DFT results

r²SCAN gives Ge on Zn's site with added H near the interface of amorphous Al2O3 on amorphous InGaZn4O7 (2.3 Å into the amorphous InGaZn4O7 from interface 1) (remark: one site in one model; its depth differs with its charge; this method missed its lab check) an O–H interatomic distance, q = +3 of 0.981 angstrom, a harmonic ν(O-H) at charge state +3 of 3409 cm^-1, an anharmonic O-H stretch LVM frequency, charge state +3 of 3133 cm^-1, a harmonic O-D stretching-mode wavenumber in the +3 charge state of 2482 cm^-1 and an anharmonic O-deuterium stretching vibrational frequency in the +3 charge state of 2337 cm^-1.
r²SCAN predicts that Al_In + H near the a-Al2O3/bixbyite-In2O3(001) interface (in bixbyite In2O3, 6.6 Å from interface 1) (remark: one site in one model; this method missed its lab check) has an O–H interatomic distance, q = +1 of 0.984 angstrom, a harmonic ν(O-H) at charge state +1 of 3345 cm^-1, an anharmonic O-H stretch LVM frequency, charge state +1 of 3080 cm^-1, a harmonic O-D stretching-mode wavenumber in the +1 charge state of 2435 cm^-1 and an anharmonic O-deuterium stretching vibrational frequency in the +1 charge state of 2294 cm^-1.
r²SCAN gives the NH-decorated oxygen vacancy close to the a-SiO2/a-InGaZnO4 interface in model 2 (within non-crystalline InGaZnO4, 3.2 Å from interface no. 1) (remark: one site in one model; the passivant doesn't stay bonded at the defect; this method missed its lab check) an O–H interatomic distance, q = 0 of 1.018 angstrom, a harmonic ν(O-H) at charge state 0 of 2642 cm^-1, a harmonic O-D stretching-mode wavenumber in the 0 charge state of 1923 cm^-1 and an anharmonic O-deuterium stretching vibrational frequency in the 0 charge state of 1603 cm^-1.
r²SCAN gives defect complex of Si_Ga and H near the interface of amorphous Al2O3 on amorphous InGaZnO4 (within non-crystalline InGaZnO4, 2.1 Å from interface no. 1) (remark: one site in one model; this method missed its lab check) an O–H interatomic distance, q = +2 of 0.987 angstrom, a harmonic ν(O-H) at charge state +2 of 3289 cm^-1, an anharmonic O-H stretch LVM frequency, charge state +2 of 2973 cm^-1, a harmonic O-D stretching-mode wavenumber in the +2 charge state of 2395 cm^-1 and an anharmonic O-deuterium stretching vibrational frequency in the +2 charge state of 2229 cm^-1.
r²SCAN gives V_O with added H near the a-Al2O3/a-In3GaZn2O8 interface (within non-crystalline In3GaZn2O8, 2.6 Å from interface no. 1) (remark: one site in one model; the passivant doesn't stay bonded at the defect; its depth differs with its charge; this method missed its lab check) an O–H interatomic distance, q = +3 of 1.003 angstrom, a harmonic ν(O-H) at charge state +3 of 2937 cm^-1, an anharmonic O-H stretch LVM frequency, charge state +3 of 2498 cm^-1, a harmonic O-D stretching-mode wavenumber in the +3 charge state of 2138 cm^-1 and an anharmonic O-deuterium stretching vibrational frequency in the +3 charge state of 1913 cm^-1.
r²SCAN gives a Si dangling bond (backed by two N and one O) with added OH near the interface of Si4O5N2 on Si(001) (1.9 Å into the amorphous Si4O5N2 from interface 1) (remark: one site in one model; this method missed its lab check) an O–H interatomic distance, q = 0 of 0.960 angstrom, a harmonic ν(O-H) at charge state 0 of 3846 cm^-1, an anharmonic O-H stretch LVM frequency, charge state 0 of 3680 cm^-1, a harmonic O-D stretching-mode wavenumber in the 0 charge state of 2800 cm^-1 and an anharmonic O-deuterium stretching vibrational frequency in the 0 charge state of 2711 cm^-1.
r²SCAN gives V_O with added H near the a-HfO2/a-InGaZn4O7 interface (within non-crystalline InGaZn4O7, 2.7 Å from interface no. 1) (remark: one site in one model; the passivant doesn't stay bonded at the defect; this method missed its lab check) an O–H interatomic distance, q = +3 of 0.970 angstrom, a harmonic ν(O-H) at charge state +3 of 3654 cm^-1, an anharmonic O-H stretch LVM frequency, charge state +3 of 3450 cm^-1, a harmonic O-D stretching-mode wavenumber in the +3 charge state of 2660 cm^-1 and an anharmonic O-deuterium stretching vibrational frequency in the +3 charge state of 2552 cm^-1.
r²SCAN predicts that Al on Ga's site with added H near the interface of amorphous Al2O3 on amorphous InGa3Zn2O8 (2.1 Å into the amorphous InGa3Zn2O8 from interface 1) (remark: one site in one model; this method missed its lab check) has an O–H interatomic distance, q = +1 of 0.999 angstrom, a harmonic ν(O-H) at charge state +1 of 3087 cm^-1, an anharmonic O-H stretch LVM frequency, charge state +1 of 2739 cm^-1, a harmonic O-D stretching-mode wavenumber in the +1 charge state of 2248 cm^-1 and an anharmonic O-deuterium stretching vibrational frequency in the +1 charge state of 2066 cm^-1.
r²SCAN predicts that an As dangling bond (backed by one As, one Ga and one In) with added OH near the interface of Al2O3 on As-terminated In0.5Ga0.5As(001) (0.9 Å inside the In0.5Ga0.5As from interface 1, where its top As-terminated (001) surface meets Al2O3) (remark: one site in one model; the passivant doesn't stay bonded at the defect; the defect moves or rebonds away from this site; this method missed its lab check) has an O–H interatomic distance, q = -1 of 0.964 angstrom, a harmonic ν(O-H) at charge state -1 of 3745 cm^-1, an anharmonic O-H stretch LVM frequency, charge state -1 of 3550 cm^-1, a harmonic O-D stretching-mode wavenumber in the -1 charge state of 2726 cm^-1 and an anharmonic O-deuterium stretching vibrational frequency in the -1 charge state of 2623 cm^-1.
r²SCAN gives defect complex of Ge_Ga and H near the interface of amorphous HfO2 on amorphous InGa3Zn2O8 (within non-crystalline InGa3Zn2O8, 3.3 Å from interface no. 1) (remark: one site in one model; this method missed its lab check) an O–H interatomic distance, q = +2 of 0.982 angstrom, a harmonic ν(O-H) at charge state +2 of 3442 cm^-1, an anharmonic O-H stretch LVM frequency, charge state +2 of 3189 cm^-1, a harmonic O-D stretching-mode wavenumber in the +2 charge state of 2506 cm^-1 and an anharmonic O-deuterium stretching vibrational frequency in the +2 charge state of 2373 cm^-1.
r²SCAN predicts that Si on In's site with added H near the interface of amorphous HfO2 on amorphous In3GaZn2O8 (3.3 Å into the amorphous In3GaZn2O8 from interface 1) (remark: one site in one model; this method missed its lab check) has an O–H interatomic distance, q = +2 of 0.977 angstrom, a harmonic ν(O-H) at charge state +2 of 3526 cm^-1, an anharmonic O-H stretch LVM frequency, charge state +2 of 3297 cm^-1, a harmonic O-D stretching-mode wavenumber in the +2 charge state of 2567 cm^-1 and an anharmonic O-deuterium stretching vibrational frequency in the +2 charge state of 2446 cm^-1.
r²SCAN gives a Si dangling bond (backed by two Si and one O) with added OH near the interface of HfO2/SiO2 on Si(001) (interface 1 (SiO2 on the upper Si(001) face), 0.6 Å into the Si) (remark: one site in one model; this method missed its lab check) an O–H interatomic distance, q = 0 of 0.961 angstrom, a harmonic ν(O-H) at charge state 0 of 3806 cm^-1, an anharmonic O-H stretch LVM frequency, charge state 0 of 3624 cm^-1, a harmonic O-D stretching-mode wavenumber in the 0 charge state of 2771 cm^-1 and an anharmonic O-deuterium stretching vibrational frequency in the 0 charge state of 2674 cm^-1.